Computed values

Al₂RhTi (space group P4/mmm, No. 123), on the lattice of TiAgAl2 by PW91 → calculated band gap Eg 0.00 eV
InCs (space group Fd3̄m, No. 227) by DFT-PBEsol (remark: doubtful) → electronic density of states near the Fermi level (within about 0.2 eV) 0.184 states/eV per atom
zinc-blende BeSe (space group F-43m), at 4 GPa by PET-OMAD-S (machine-learned potential) → volume 16.1 Å³ per atom
Li2CN2 (space group I4/mmm), +1% uniaxial strain along [001] by GW (G0W0@PBEsol) → calculated band gap Eg 5.95 eV
breithauptite (NiSb) (space group P63/mmc) by DFT-PBEsol (remark: without LO-TO splitting) → top zone-centre optical mode 266 cm^-1
Al₂GaPAs₂ (space group I4̄m2, No. 119) by PET-OMAD-S (machine-learned potential) → frequency of the lowest Γ-point optical mode (negative values denote imaginary frequencies) 75.97 cm^-1, directionally averaged lattice thermal conductivity κL at 300 K 26.16 W/mK, κL perpendicular to c at 300 K 29.67 W/mK, Tr(κL)/3 at 300 K with zero isotopic mass variance 26.50 W/mK
TaHf₃C₄ (space group Pm3̄m, No. 221) by PET-OMAD-S (machine-learned potential) → aggregate shear-wave velocity VS 3.580 km s⁻¹, ΘD (elastic) 517.5 K
Mo₂Ta (space group P3̄m1, No. 164) by AM05 → electronic density of states near the Fermi level (within about 0.2 eV) 0.500 states/eV per atom, ⟨vF⟩ 7.371 10⁵ m/s, direction-averaged ωp 7.681 eV, in-plane Drude plasma frequency 7.551 eV, intraband plasma frequency ωp (E ∥ c) 7.935 eV, direction-averaged ρλ 7.439 10⁻¹⁶ Ω m²